Simulation summary

AgKO [I4/mmm], substitutional Nd on the Ag site
functional: DD-RSH-CAM
remark: further charges may be stable; 4f levels left out
transition level above valence band (+2/+1): 2.41 eV
transition level below conduction band (+2/+1): 1.84 eV
transition level above valence band (+1/0): 3.33 eV
transition level below conduction band (+1/0): 0.92 eV

CaMg3(CO3)4 [R32], Li on Ca's site
functional: DD-RSH-CAM
remark: further charges may be stable
transition level above valence band (0/-1): 2.61 eV
transition level below conduction band (0/-1): 7.54 eV

monoclinic HfO2 [P21/c], Mg on Hf's site next to N on O's site
functional: DFT (r2SCAN)
remark: Mg_Hf–N_O(+3) has rearranged away from the named sites
transition level above valence band (+3/+2): 0.39 eV

Ta3N5 [Cmcm], interstitial N
functional: DD-RSH-CAM
transition level above valence band (+1/0): 1.28 eV
transition level below conduction band (+1/0): 1.07 eV
transition level above valence band (0/-1): 2.14 eV
transition level below conduction band (0/-1): 0.22 eV

calcium tin oxide Ca6SnO8 [Fm-3m, no. 225], V_O defect, Wyckoff position 24e at (0.22, 0, 0)
functional: hybrid DFT (HSE06)
remark: further charges may be stable
transition level above valence band (+2/+1): 2.59 eV
transition level below conduction band (+2/+1): 2.32 eV
transition level above valence band (+1/0): 2.96 eV
transition level below conduction band (+1/0): 1.95 eV

strontium zinc phosphide Sr2ZnP2 [Cmc21, no. 36], Sr_i defect
functional: r²SCAN+rVV10 with HSE06 band edges
remark: further charges may be stable
transition level above valence band (+2/+1): 1.16 eV
transition level below conduction band (+2/+1): 0.39 eV
transition level above valence band (+1/0): 1.25 eV
transition level below conduction band (+1/0): 0.29 eV

Mg3P2 [Ia-3], C on P's site, site 8a at 0 0 0
functional: hybrid DFT (HSE06)
remark: further charges may be stable
transition level above valence band (0/-1): 0.39 eV
transition level below conduction band (0/-1): 1.85 eV

3C-SiC, B_C defect
functional: hybrid DFT (HSE06)
transition level above valence band (+1/0): 0.17 eV
transition level below conduction band (+1/0): 2.06 eV
transition level above valence band (0/-1): 0.67 eV
transition level below conduction band (0/-1): 1.56 eV
expt.: SiC (3C, F-43m): defect level above the valence band = 730 meV, or 0.73 eV (for B, acceptor, approximate), defect level above the valence band = 0.3 eV (for B, acceptor, shallow boron level)

As2 O6 Sr1 [P-31m, no. 162], Sr_i defect
functional: r²SCAN with HSE06 band edges
remark: further charges may be stable
transition level above valence band (+2/0): 3.81 eV
transition level below conduction band (+2/0): 1.78 eV

Bi2 S1 Se2 [R3m, no. 160], V_Se defect, Wyckoff position 3a (0, 0, 0.39)
functional: r²SCAN+rVV10 with HSE06 band edges
remark: further charges may be stable
transition level above valence band (+2/0): 0.81 eV
transition level below conduction band (+2/0): 0.30 eV

h-BN [P63/mmc], N on B's site next to a vacancy of B
functional: hybrid DFT (HSE06)
remark: N_B–v_B(+3) can rearrange into a lower defect; a lower state of N_B–v_B(+3) may be missing; N_B–v_B(+3) may not be converged; N_B–v_B(+2) may not be converged
transition level above valence band (+3/+2): 0.11 eV
transition level below conduction band (+3/+2): 5.44 eV

CaHAsO4·H2O [Pbcn, no. 60], H_i defect
functional: DD-RSH-CAM
transition level above valence band (+1/-1): 6.40 eV
transition level below conduction band (+1/-1): 2.61 eV

neodymium copper sulfide NdCuS2 [P21/c, no. 14], Nd_i defect
functional: hybrid DFT (HSE06)
remark: further charges may be stable; 4f levels left out
transition level above valence band (+3/+2): 1.43 eV
transition level below conduction band (+3/+2): 0.64 eV
transition level above valence band (+2/+1): 1.66 eV
transition level below conduction band (+2/+1): 0.41 eV
transition level above valence band (+1/0): 2.05 eV
transition level below conduction band (+1/0): 0.02 eV

C15H12Br2N2O3 [Cc, no. 9], V_Br defect
functional: hybrid DFT (HSE06)
transition level above valence band (0/-1): 2.80 eV
transition level below conduction band (0/-1): 0.39 eV

rubidium thorium fluoride Rb2ThF6 [P-62m, no. 189], H_i defect
functional: DD-RSH-CAM
transition level above valence band (+1/-1): 8.86 eV
transition level below conduction band (+1/-1): 3.81 eV

beryllium carbide Be2C [Fm-3m, no. 225], V_Be defect
functional: r²SCAN with HSE06 band edges
transition level above valence band (0/-1): 0.05 eV
transition level below conduction band (0/-1): 1.86 eV
transition level above valence band (-1/-2): 0.19 eV
transition level below conduction band (-1/-2): 1.72 eV

4H-SnS2, H_i defect
functional: hybrid DFT (HSE06)
remark: further charges may be stable
transition level above valence band (+1/0): 2.11 eV
transition level below conduction band (+1/0): 0.04 eV

Ba2MgGa2P4 [C2/m], Ga on Mg's site
functional: hybrid DFT (HSE06)
transition level above valence band (+1/0): 0.90 eV
transition level below conduction band (+1/0): 0.01 eV

Cu2 S2 Si1 Te2 Zn1 [C2, no. 5], H_i defect
functional: hybrid DFT (HSE06)
transition level above valence band (+1/-1): 0.66 eV
transition level below conduction band (+1/-1): 1.12 eV

Sr2ZrO4 [Pbam], O vacancy, site 4g at 0.21 0.05 0
functional: hybrid DFT (HSE06)
remark: further charges may be stable
transition level above valence band (+2/+1): 3.21 eV
transition level below conduction band (+2/+1): 1.90 eV
transition level above valence band (+1/0): 4.13 eV
transition level below conduction band (+1/0): 0.98 eV

SrCuScS3 [Cmcm], Mg on Sc's site
functional: r²SCAN with HSE06 band edges
transition level above valence band (0/-1): 0.03 eV
transition level below conduction band (0/-1): 1.86 eV

francium zirconium tungsten oxide Fr2ZrW3O12 [C2, no. 5], V_Zr defect
functional: hybrid DFT (HSE06)
transition level above valence band (+4/+3): 1.59 eV
transition level below conduction band (+4/+3): 2.80 eV
transition level above valence band (+3/+1): 1.96 eV
transition level below conduction band (+3/+1): 2.43 eV
transition level above valence band (+1/0): 1.98 eV
transition level below conduction band (+1/0): 2.40 eV

InAsSe3 [Cmc21], Fe on As's site
functional: r²SCAN+rVV10 with HSE06 band edges
transition level above valence band (0/-1): 0.50 eV
transition level below conduction band (0/-1): 0.72 eV

Be1 Ge1 N2 [I-42d, no. 122], Be_Ge defect
functional: DD-RSH-CAM
transition level above valence band (+4/+3): 0.10 eV
transition level below conduction band (+4/+3): 5.03 eV
transition level above valence band (+3/+2): 0.41 eV
transition level below conduction band (+3/+2): 4.72 eV
transition level above valence band (+2/-1): 1.03 eV
transition level below conduction band (+2/-1): 4.10 eV